Computed values

Compound	Case	Functional	Remark	Result
a-HfO2 slab with 6.7 surface OH per nm²	reaction O-H* + Mo(NtBu)2(NMe2)2 → O-Mo(NtBu)(NHtBu)(NMe2)2* (Mo(NtBu)2(NMe2)2 = bis(tert-butylimido)bis(dimethylamido)molybdenum), A = 2.39 nm² per cell	HSE06-D3(BJ)//r2SCAN+rVV10	not checked against measurements; one patch of a glass that a learned potential made	reaction energy from the separated reactants to the adsorbed products -1.94 eV
a-SiO2 (4.1 OH/nm²) bearing O-MoH(C5H5)2* formed by O-H* + Cp2MoH2 → O-MoH(C5H5)2* + H2	reaction MoH(C5H5)2* + H2 → MoH2(C5H5)2* + H* (with that H on an atom that held the fragment, and then MoC10H12 leaves to the gas), A = 1.45 nm² per cell	HSE06-D3(BJ)//r2SCAN+rVV10	not checked against measurements; one patch of a glass that a learned potential made; the precursor's own reaction is doubtful; the slab has a lower form	reaction energy from the separated reactants to the adsorbed products -0.48 eV; reaction energy between isolated reactants and isolated products 0.81 eV; product desorption energy 1.29 eV